Relaxed structures from a DFT study of these cases:
- bulk polar (Pca21) Hf0.5Zr0.5O2; ordered alloy, stress-free
- bulk rock-salt TiN; stress-free
- a shorted capacitor of polar (Pca21) Hf0.5Zr0.5O2 (001) between Ti-ended TiN(111) electrodes; 8 cation planes thick, ordered alloy, rock-salt TiN strained to fit the film, abrupt single-domain model

They can include metastable forms, forms that only their symmetry keeps from distorting, and reference structures, such as a clean host or a free molecule. Many lattices were held, and may come from another functional. Learned potentials proposed many of the starting structures, and made any amorphous part.

A periodic stack of film and electrode (3 H, 24 Hf, 30 N, 99 O, 40 Ti and 24 Zr atoms), relaxed in r2SCAN+rVV10 with its third lattice vector free:
220
Lattice="5.2453 0 0 0.0046 15.1053 0 -1.2783 5.3548 30.1017" pbc="T T T"
Hf 5.21 9.887 0.031
Zr 2.593 12.548 0.066
O 0.823 1.48 0.709
O 3.48 5.894 0.669
O 0.845 6.55 0.724
O 3.443 0.802 0.806
O 3.493 10.939 0.794
O 0.854 11.514 0.786
O 4.104 3.46 1.053
O 1.469 3.903 1.061
O 4.122 8.518 1.117
O 1.467 13.937 1.126
O 1.486 8.92 1.225
O 4.144 13.574 1.203
Hf 0.216 2.503 2.427
Zr 2.844 4.873 2.421
Hf 0.247 7.552 2.485
Zr 2.854 9.909 2.523
Hf 0.234 12.582 2.499
Zr 2.854 14.935 2.516
O 4.602 0.852 3.243
O 1.954 1.528 3.184
O 4.605 5.866 3.179
O 1.98 6.553 3.186
O 4.637 10.894 3.236
O 2.002 11.614 3.211
O 3.894 3.5 3.666
O 1.254 3.882 3.667
O 3.924 8.516 3.711
O 3.922 13.558 3.749
O 1.266 13.955 3.732
O 1.278 8.912 3.751
Zr 2.515 2.501 4.985
Hf -0.107 4.844 4.97
Zr 2.524 7.53 5.016
Hf -0.095 9.887 5.026
Zr 2.524 12.58 5.039
Hf -0.105 14.927 5.023
O 0.758 1.512 5.723
O 3.392 5.82 5.689
O 0.753 6.533 5.708
O 3.378 10.853 5.689
O 0.757 11.583 5.734
O 3.377 15.897 5.697
O 4.1 3.473 6.241
O 1.453 3.88 6.232
O 4.096 8.506 6.254
O 1.455 8.903 6.268
O 4.095 13.551 6.283
O 1.45 13.957 6.279
Hf 0.236 2.513 7.528
Zr 2.855 4.843 7.525
Hf 0.229 7.541 7.524
Zr 2.85 9.904 7.54
Hf 0.242 12.599 7.551
Zr 2.863 14.937 7.557
O 2.001 1.556 8.207
O 1.991 6.562 8.205
O 4.64 10.878 8.21
O 2.007 11.629 8.214
O 4.635 15.917 8.233
O 4.606 5.855 8.26
O 3.922 3.481 8.801
O 1.28 3.892 8.786
O 3.924 8.521 8.771
O 1.28 8.911 8.781
O 3.94 13.555 8.814
O 1.292 13.971 8.82
Zr 2.532 7.53 10.041
Hf -0.095 9.894 10.034
Zr 2.51 2.491 10.079
Hf -0.111 4.826 10.061
Zr 2.515 12.609 10.088
Hf -0.112 14.921 10.09
O 3.368 10.848 10.672
O 0.748 11.598 10.748
O 3.352 15.866 10.714
O 0.718 16.66 10.719
O 3.4 5.838 10.801
O 0.761 6.525 10.764
O 1.436 3.894 11.329
O 4.098 8.516 11.278
O 1.454 8.895 11.289
O 4.083 3.477 11.359
O 4.074 13.54 11.354
O 1.434 13.979 11.359
Hf 0.209 7.537 12.534
Zr 2.843 9.937 12.521
Hf 0.245 2.494 12.601
Zr 2.847 4.823 12.61
Hf 0.251 12.598 12.603
Zr 2.877 14.941 12.651
O 2.067 16.74 13.126
O 4.644 10.857 13.199
O 2.04 11.656 13.202
O -0.554 15.846 13.182
O 1.936 6.523 13.31
O 4.581 5.899 13.407
O 3.889 8.547 13.774
O 1.255 8.883 13.798
O 3.948 3.478 13.921
O 1.295 3.905 13.883
O 3.988 13.493 13.891
O 1.303 13.985 13.905
Zr 2.54 7.571 15.022
Hf -0.129 9.87 15.055
Zr 2.509 12.621 15.131
Zr 2.499 17.572 15.116
Hf -0.164 4.806 15.17
Hf -0.155 14.851 15.163
O 3.151 15.642 15.357
O 0.59 16.698 15.521
O 0.736 11.62 15.577
O 3.406 10.916 15.756
O 3.448 5.89 15.87
O 0.944 6.375 16.209
O 4.1 8.393 16.236
O 1.516 8.963 16.267
O 1.296 3.814 16.351
O 3.99 3.504 16.519
O 3.958 13.489 16.509
O 1.314 13.89 16.515
H 2.308 16.994 17.117
H -0.594 15.684 17.185
Zr 2.386 5.136 17.444
Hf 0.084 12.164 17.449
Zr 2.748 15.096 17.428
Hf 0.244 17.442 17.502
Hf 0.358 7.949 17.627
Zr 3.085 9.812 17.592
H 1.589 10.997 18.051
O 3.873 11.475 18.849
O 1.231 3.7 18.904
O 1.279 6.54 18.864
O 3.905 8.208 18.896
O 1.238 15.886 18.862
O 3.776 5.235 18.975
O 3.985 17.323 18.992
O 1.08 12.964 19.052
O 3.726 14.38 19.081
Ti 2.113 8.313 20.126
Ti -0.5 9.814 20.141
Ti 2.05 11.327 20.095
Ti -0.532 3.791 20.226
Ti -0.548 6.723 20.225
Ti -0.508 15.827 20.24
Ti 2.127 17.33 20.227
Ti 2.054 5.24 20.302
Ti -0.594 12.879 20.283
Ti 1.998 14.349 20.282
N 2.958 6.778 21.325
N 0.355 8.287 21.289
N 2.989 9.819 21.277
N 0.326 11.322 21.301
N 2.897 12.805 21.342
N 0.362 17.354 21.324
N 0.316 5.27 21.373
N 0.297 14.333 21.41
N 2.979 15.841 21.354
N 2.982 18.849 21.352
Ti 1.205 6.787 22.506
Ti 3.837 8.302 22.48
Ti 1.203 9.809 22.471
Ti 3.827 11.295 22.51
Ti 1.19 12.8 22.519
Ti 1.207 15.832 22.543
Ti 3.854 17.347 22.518
Ti 1.21 18.867 22.507
Ti 3.861 5.252 22.55
Ti 3.832 14.351 22.551
N -0.545 6.807 23.747
N 2.086 8.308 23.737
N -0.533 9.807 23.737
N 2.099 17.35 23.748
N 2.081 5.291 23.757
N 2.081 11.301 23.755
N -0.557 12.807 23.784
N 2.081 14.31 23.777
N -0.533 15.836 23.776
N -0.532 18.872 23.768
Ti 0.335 5.288 24.989
Ti 2.963 6.8 24.993
Ti 0.334 8.302 24.998
Ti 2.949 9.804 25.001
Ti 0.34 11.314 25.015
Ti 2.954 12.813 25.031
Ti 0.351 14.318 25.008
Ti 2.953 15.832 25.003
Ti 0.343 17.371 24.977
Ti 2.931 18.881 24.98
N 3.862 17.359 26.14
N 3.795 5.296 26.192
N 1.19 6.8 26.186
N 3.859 8.316 26.194
N 1.234 9.792 26.232
N 3.818 11.319 26.211
N 1.202 12.81 26.219
N 3.822 14.317 26.226
N 1.235 15.849 26.15
N 1.198 18.87 26.159
Ti -0.482 15.847 27.246
Ti 2.123 17.348 27.226
Ti 1.985 5.282 27.312
Ti -0.605 6.807 27.329
Ti 2.134 8.255 27.298
Ti -0.511 9.836 27.286
Ti 2.091 11.306 27.345
Ti -0.537 18.893 27.255
Ti -0.52 12.818 27.368
Ti 2.029 14.35 27.352
O 3.034 15.922 28.424
O 0.408 17.391 28.417
O 0.16 5.226 28.583
O 2.942 6.666 28.568
O 2.831 18.911 28.641
O 0.166 14.414 28.687
Hf 3.819 20.359 30.028
Zr 1.281 7.796 30.056
Hf 3.9 10.291 30.072
Zr 1.25 12.874 30.061

A periodic stack of film and electrode (3 H, 24 Hf, 30 N, 99 O, 40 Ti and 24 Zr atoms), relaxed in r2SCAN+rVV10 with its third lattice vector free:
220
Lattice="5.2453 0 0 0.0046 15.1053 0 0.8369 7.1305 30.078" pbc="T T T"
Hf 5.133 14.973 0.072
O 3.436 0.913 0.727
O 3.471 6.047 0.662
O 3.419 11.063 0.708
O 0.804 1.559 0.751
O 0.82 6.617 0.755
O 0.797 11.627 0.773
O 4.097 3.617 1.067
O 1.447 3.999 1.15
O 4.114 8.691 1.09
O 1.471 8.991 1.128
O 1.439 14.019 1.235
O 4.069 13.647 1.299
Zr 2.818 5.042 2.43
Hf 0.196 7.703 2.434
Zr 2.815 10.04 2.43
Hf 0.196 2.631 2.45
Hf 0.216 12.684 2.531
Zr 2.833 15.056 2.521
O 4.578 0.97 3.24
O 1.942 1.663 3.189
O 4.578 6.015 3.185
O 1.937 6.689 3.197
O 4.571 11.022 3.233
O 1.965 11.713 3.238
O 3.864 3.643 3.662
O 1.225 4.011 3.695
O 3.868 8.659 3.686
O 1.226 9.049 3.705
O 3.894 13.696 3.791
O 1.248 14.082 3.766
Zr 2.492 2.642 4.985
Hf 5.112 4.993 4.965
Zr 2.489 7.679 4.989
Hf 5.11 10.016 4.997
Zr 2.494 12.704 5.044
Hf 5.112 15.05 5.035
O 0.731 1.641 5.728
O 3.357 5.972 5.684
O 0.73 6.669 5.728
O 3.364 10.998 5.727
O 3.352 16.037 5.713
O 0.721 11.702 5.751
O 4.074 3.622 6.225
O 1.425 4.011 6.236
O 4.068 8.647 6.254
O 1.427 9.044 6.258
O 4.066 13.688 6.309
O 1.418 14.077 6.292
Hf 5.44 2.651 7.516
Zr 2.813 4.995 7.506
Hf 5.452 7.69 7.517
Zr 2.822 10.038 7.538
Hf 5.451 12.721 7.558
Zr 2.821 15.065 7.552
O 4.575 6.012 8.244
O 1.951 6.701 8.239
O 1.97 11.746 8.242
O 1.958 16.781 8.219
O 4.589 11.027 8.271
O 4.58 16.068 8.262
O 3.878 3.634 8.758
O 1.239 4.024 8.767
O 3.893 8.664 8.798
O 1.247 9.053 8.802
O 3.894 13.696 8.83
O 1.249 14.093 8.821
Hf 5.118 4.996 10.02
Zr 2.496 2.617 10.051
Zr 2.499 7.682 10.057
Hf 5.114 10.015 10.063
Zr 2.488 12.732 10.093
Hf 5.09 15.053 10.085
O 0.702 16.765 10.734
O 3.376 5.997 10.767
O 0.75 6.663 10.821
O 3.371 11.01 10.787
O 0.737 11.701 10.775
O 3.367 16.055 10.815
O 4.065 3.647 11.261
O 1.421 4.02 11.298
O 4.087 8.65 11.347
O 1.442 9.04 11.345
O 1.397 14.083 11.345
O 4.04 13.696 11.375
Hf 5.434 17.778 12.53
Zr 2.826 4.992 12.559
Hf 5.489 7.692 12.601
Zr 2.858 10.027 12.605
Hf 5.444 12.698 12.579
Zr 2.79 15.025 12.708
O 1.905 16.799 13.148
O 4.619 10.976 13.346
O 1.963 11.716 13.324
O 4.585 6.028 13.367
O 1.952 6.662 13.393
O 4.5 16.178 13.483
O 3.927 3.641 13.747
O 1.301 3.986 13.837
O 1.157 14.076 13.838
O 3.964 8.617 13.899
O 1.337 9.057 13.901
O 3.952 13.555 13.885
Zr 2.551 17.554 14.977
Hf 5.16 4.94 15.061
Hf 5.107 9.968 15.136
Zr 2.408 12.825 15.112
Zr 2.506 7.691 15.185
Hf 4.809 15.036 15.169
O 3.791 11.334 16.012
O 0.964 16.437 15.963
O 1.222 6.251 16.089
O 3.86 6.325 16.112
O 1.145 11.361 16.068
O 3.869 18.918 16.148
O 0.957 13.834 16.321
O 1.189 8.823 16.434
O 3.863 8.83 16.419
O 1.265 18.831 16.361
O 3.73 16.453 16.462
O 3.685 13.804 16.579
Zr 2.214 15.229 17.229
Zr 2.556 5.054 17.449
Hf 5.186 7.41 17.393
Hf 5.076 12.383 17.411
Hf 5.092 17.818 17.447
Zr 2.541 10.134 17.544
O 0.742 10.778 18.651
O 3.399 12.016 18.673
O 0.818 16.454 18.682
O 3.363 18.147 18.677
O 0.709 13.608 18.845
O 3.294 15.123 18.949
Ti 1.554 6.113 19.996
Ti 1.509 9.134 20.045
Ti 4.225 10.562 20.004
Ti 1.655 18.163 19.999
Ti 4.197 19.67 19.954
Ti 4.154 7.573 20.063
Ti 1.591 12.089 20.071
Ti 4.195 13.613 20.099
Ti 1.511 15.117 20.126
Ti 4.177 16.636 20.073
N 5.055 6.076 21.105
N 2.396 7.599 21.113
N 5.092 18.16 21.124
N 2.453 19.681 21.133
N 5.034 9.078 21.161
N 2.456 10.583 21.174
N 5.074 12.094 21.163
N 2.435 13.609 21.195
N 5.036 15.126 21.21
N 2.44 16.651 21.17
Ti 3.303 6.066 22.329
Ti 3.3 9.078 22.333
Ti 0.692 16.645 22.35
Ti 3.321 18.184 22.345
Ti 0.681 19.672 22.31
Ti 0.69 7.57 22.351
Ti 0.671 10.598 22.356
Ti 3.331 12.089 22.366
Ti 0.692 13.612 22.373
Ti 3.326 15.14 22.351
N 1.564 6.074 23.591
N 4.174 7.57 23.603
N 1.567 9.081 23.597
N 4.188 10.581 23.599
N 1.562 12.092 23.587
N 4.181 13.615 23.583
N 1.557 15.142 23.582
N 4.174 16.658 23.573
N 1.567 18.177 23.567
N 4.195 19.682 23.573
Ti 5.061 6.039 24.817
Ti 2.452 7.577 24.849
Ti 5.055 9.098 24.839
Ti 2.443 10.606 24.822
Ti 5.056 12.102 24.842
Ti 2.424 13.634 24.808
Ti 5.05 15.144 24.81
Ti 2.414 16.646 24.828
Ti 5.049 18.132 24.8
Ti 2.431 19.679 24.845
N 5.935 7.572 25.941
N 5.95 10.584 26.044
N 3.324 12.138 25.966
N 5.934 13.625 25.985
N 3.267 15.143 26.015
N 5.903 16.63 25.986
N 3.333 18.147 25.986
N 0.748 19.691 26.043
N 3.328 9.093 26.054
N 3.3 21.181 26.11
Ti 1.612 12.127 27.078
Ti 4.179 13.647 27.081
Ti 1.487 15.128 27.137
Ti 4.193 16.631 27.108
Ti 1.565 18.123 27.072
Ti 4.245 19.614 27.11
Ti 4.216 7.578 27.18
Ti 1.614 9.102 27.18
Ti 4.173 10.687 27.151
Ti 1.528 21.272 27.308
O 5.868 7.838 28.337
O 5.118 12.247 28.273
O 2.461 13.647 28.348
O 5.148 18.02 28.317
O 2.503 19.429 28.27
H 3.018 8.402 28.464
O 2.262 10.79 28.539
O 4.885 15.169 28.461
O 2.257 16.502 28.556
H 4.781 9.853 28.679
O 4.864 20.746 28.754
H 2.324 21.553 28.993
Zr 3.321 14.783 29.902
Zr 3.315 9.691 30.039
Hf 6 17.203 30.001
Zr 3.38 19.865 30.043
Hf 6.027 12.143 30.055
